## hafnium ditelluride, two-dimensional (2D) nanosheet
LDA results
remark: doubtful
work function: 4.8 eV

## strontium disilicide(11$\bar{2}$0) surface (space group P$\bar{3}$m1, No. 164), 7.9 Å thick
PBE results
work function: 3.5 eV

## FeSi-type RuSi (space group P213), (001) surface, 11.7 Å film
r2SCAN0 results
work function: 4.8 eV

## Co$_2$NiCu$_2$(001) surface (space group Immm, No. 71), 18.6 Å thick
LDA results
work function: 4.1 eV

## WMo (space group Imma), (010) surface, 8.9 Å film
PBEsol results
work function: 4.9 eV

## InTe, (001) film, about 9 Å thick
RPBE results
work function: 4.4 eV

## Fe$_4$Co(0001) surface (space group R$\bar{3}$m, No. 166), 8.2 Å thick
PBE results
work function: 3.8 eV

## Ir$_3$Rh(100) surface (space group I4/mmm, No. 139), 3.8 Å thick
PBEsol results
work function: 5.7 eV

## IrAl$_3$(111) surface (space group Pm$\bar{3}$m, No. 221), 11.1 Å thick
PBEsol results
work function: 4.5 eV

## Ga$_3$As$_2$Sb(010) surface (space group Imm2, No. 44), 6.3 Å thick
PBE results
work function: 4.6 eV

## ordered FeS$_{0.5}$Se$_{0.5}$ (space group P4mm, No. 99), two-dimensional (2D) nanosheet, 4-layer slab
rev-vdW-DF2 results
remark: doubtful
work function: 5.0 eV

## YCuCoP$_2$(100) surface (space group I$\bar{4}$m2, No. 119), 5.8 Å thick
PBE results
work function: 4.1 eV